We ran PBEsol on Ag2AuSF2 (space group C2/c) and found that its mean separation ⟨d⟩ between silver and its 2 closest neighbors is 2.411 Å and its mean separation ⟨d⟩ between gold and its 2 closest neighbors is 2.197 Å.
We ran r²SCAN on Na2LiAgAu2C6 (space group C2) and found that its mean separation ⟨d⟩ between silver and its 2 closest neighbors is 2.034 Å.
We ran r²SCAN on Na3Ag2AuC6 (space group C2/m) and found that its mean separation ⟨d⟩ between silver and its 2 closest neighbors is 2.036 Å and its mean separation ⟨d⟩ between gold and its 2 closest neighbors is 1.984 Å.